ScGa₃N₄ in No. 8, gallium antisite on the nitrogen site, position 2a, x/a = 0.31, y/b = 0, z/c = 0.3
functional: DD-RSH-CAM
remark: further charges may be stable
E(+2/+4) - E_VBM: 1.93 eV
E_CBM - E(+2/+4): 1.81 eV
E(+1/+2) - E_VBM: 2.22 eV
E_CBM - E(+1/+2): 1.53 eV
E(0/+1) - E_VBM: 2.34 eV
E_CBM - E(0/+1): 1.40 eV